PET-OMAD-S (machine-learned potential) predicts that Y2Ga2Ge2N (I4/mmm) has a shear modulus (VRH average) of 48.66 GPa, a polycrystalline Young's modulus (Hill) of 122.9 GPa, a C11 of 137.7 GPa, a C12 of 67.55 GPa, a C13 of 43.46 GPa and a C33 of 195.7 GPa.
MACE-MPA-0 (machine-learned potential) predicts that V4TaIr5 (P4/mmm) has a shear modulus (VRH average) of 116.4 GPa, a polycrystalline Young's modulus (Hill) of 304.4 GPa, a C11 of 471.1 GPa, a C12 of 126.4 GPa, a C13 of 192.2 GPa and a C33 of 409.2 GPa.
MACE-MPA-0 (machine-learned potential) gives Mg₃AuCa (I4mm) a shear modulus (VRH average) of 9.62 GPa, a polycrystalline Young's modulus (Hill) of 26.34 GPa, a C11 of 37.38 GPa, a C12 of 35.90 GPa, a C13 of 26.05 GPa and a C33 of 50.36 GPa.
EAM (force field) predicts that Pt5Ni3 (R-3m) has a shear modulus (VRH average) of 64.41 GPa, a polycrystalline Young's modulus (Hill) of 177.0 GPa, a C11 of 338.3 GPa, a C12 of 193.8 GPa, a C13 of 174.3 GPa and a C33 of 342.7 GPa.